First-principles data

ordered Sr₄Te₂.₅Se₀.₅ in C2/m by PET-OMAD-S (machine-learned potential) → compression modulus 27 GPa
CaMgTi₂O₆ in Pmn2₁ by rigid-ion Morse (force field) → compression modulus 182 GPa
Cu₂MnSiS₄ in I4̄2m by DFT-PBEsol → compression modulus 88 GPa
Cu₂SiSe₃ in Cmc2₁ by PET-OMAD-S (machine-learned potential) → compression modulus 71 GPa
Nb₂MoSiGe in Pmc2₁ by DFT-PBEsol → compression modulus 209 GPa
TiRuRhAl in F4̄3m by DFT-PBEsol → compression modulus 228 GPa
FePd₃Ag in C2/m by EAM (force field) → compression modulus 161 GPa
Ca₂Au₂Mg₃ZnGa₂ in C2 by DFT-r2SCAN → compression modulus 59 GPa
Zn6Cd2SeTe7 in Pmm2 by Stillinger-Weber (force field) → compression modulus 59 GPa
PdRhRu₁₂ in P2/m by DFT-PBEsol → compression modulus 326 GPa
TiTaFeCo in F4̄3m by MACE-MPA-0 (machine-learned potential) → compression modulus 182 GPa
ordered Ba₀.₂₅Sr₀.₇₅Ir in Pm by PET-OMat-S (machine-learned potential) → compression modulus 56 GPa
La₃In₂Ga in P3̄m1 by DFT-PBEsol → compression modulus 55 GPa
ScGa₁₁Ge₆O₃₀ in P1 by DFT-r2SCAN → compression modulus 174 GPa
RbMgAgTe₂ in I4̄m2 by DFT-PBEsol → compression modulus 23 GPa
Cu₅AgSn₂Sb₂ in Pm by PET-OMat-S (machine-learned potential) → compression modulus 80 GPa
Cu₅Al₁₁ in P4mm by PET-MAD-S 1.6 (machine-learned potential) → compression modulus 103 GPa
ordered W₀.₇₅Mo₀.₂₅C in P6̄m2 by PET-OMAD-S (machine-learned potential) → compression modulus 356 GPa
YCu₄Ga₆ in P6̄m2 by DFT-PBEsol → compression modulus 102 GPa
BaPt₂Al₂ in P4/nmm by MACE-MPA-0 (machine-learned potential) → compression modulus 77 GPa
Cs₂Li₂CdHgSe₄ in C222 by DFT-r2SCAN → compression modulus 24 GPa
CsKO in C2/m by DFT-r2SCAN (remark: doubtful: it relaxed to a cell whose proportions differ from the given one's by over 8%) → compression modulus 8 GPa
Sr₂GaGeN in P2₁/m by PET-OMat-S (machine-learned potential) → compression modulus 48 GPa
SrYAu2Zn2 in C2/m by DFT-r2SCAN → compression modulus 65 GPa
SnGe5Se3Te3 in Cm by MACE-MPA-0 (machine-learned potential) → compression modulus 27 GPa
Ni2PtAgCu4 in Pmm2 by DFT-PBEsol → compression modulus 187 GPa
Mn₃Co in Fm3̄m by PET-OMat-S (machine-learned potential) → compression modulus 101 GPa
CuZn₂P₂O₈ in P1̄ by SevenNet-0 (machine-learned potential) → compression modulus 78 GPa
Pt₃AuPd₂Cu₆ in I4mm by PET-OMat-S (machine-learned potential) → compression modulus 168 GPa
Ga2TeSe in P3m1 by PET-OMat-S+D3(BJ) (machine-learned potential) → compression modulus 29 GPa
In3PAs2 in I-4m2 by PET-MAD-S 1.6+D3(BJ) (machine-learned potential) → compression modulus 60 GPa
TaNbAu4 in Cmmm by PET-OMat-S (machine-learned potential) → compression modulus 181 GPa